First-principles data

Formula & Symmetry & System & Method & Remark & Result \\
\hline
4H-SiC & P63mc & Ta on Si's site, on the quasi-cubic site of Si, net spin 1 μB at charge 0 and 2 μB at charge -1 & DD-r²SCAN & - & charge-state transition level (0/−1) referenced to the VBM 3.28 eV; charge-state transition level (0/−1) under the CBM 0.22 eV \\
Al(CH3)2(ads) → Al(CH3)(ads) + CH3(ads) on Ru(10-15) & - & - & optB88-vdW//rev-vdW-DF2 & the same calculation in rev-vdW-DF2 missed its lab check & activation energy from the adsorbed reactant 0.02 eV \\
dissociative electron capture by gaseous WHCl3 to give WHCl2 + Cl⁻ & - & - & r²SCAN-D4//ωB97X-D3(BJ) & not checked against measurements & thermochemical threshold at 0 K 0.87 eV \\
gaseous TiCpH2 & - & name: (cyclopentadienyl)dihydridotitanium & PBE0-D3(BJ)//ωB97X-D3(BJ) & not checked against measurements & IP_vert 7.47 eV; adiabatic ionization potential with rearrangement of the cation 6.25 eV; EA_v 0.71 eV; adiabatic electron affinity (AEA) 0.95 eV; anion vertical detachment energy 1.11 eV \\